DFT results

- dried a-SiO2 slab with a free OH coverage of 1.4 nm⁻² and strained Si exposed at the surface, C atom (bonded to 3 H and N; one of 8 alike) of intact adsorbed Sn(NMe2)4, coverage 0.69 per nm²: PBEsol ΔSCF on r2SCAN+rVV10 geometries (remark: its lab check passed, but had no case like this; one small patch, and a learned potential made the glass; the surface is metastable, as it has a lower form) binding energy E_b of the carbon 1s level with respect to the vacuum level of the surface without adsorbates (calibrated to one measured line) 291.63 eV
- wurtzite ZnO (P63mc), Al on Zn's site next to Sn on Zn's site, charge +1, Cs symmetry, local vibrational mode: the highest of 7, mainly a stretch of O-Al: PBEsol at r2SCAN's lattice (remark: its lab check passed, but had no case like this; the structure may be metastable in r2SCAN) ω_harm 655 1/cm
- (0001)-oriented wurtzite Al0.67Sc0.33N between shorted (111)-oriented platinum electrodes, 8 cation planes thick, ordered alloy with zigzag chains of the rarer cation, fcc Pt strained to fit the film, abrupt single-domain model, with W in place of the metal of the electrode's first plane at its top interface: spin-polarized r2SCAN+rVV10 on geometries relaxed without spin (remark: not checked against measurements; an electrode reconstructed) energy of the up-polarized state relative to the down-polarized state 2.13 J/m²
- decomposition of adsorbed Cu(CH3N(CH2)CH2CH(CH3)O) to Cu* plus CH3N(CH2)CH2CH(CH3)O* on the θ-CuAl2(101) surface terminated by Al and Cu: r2SCAN+rVV10//rev-vdW-DF2 (remark: this method puts whole depositions too far uphill; the surface itself rearranges) reaction energy relative to isolated adsorbed species, without coadsorbate interactions 0.13 eV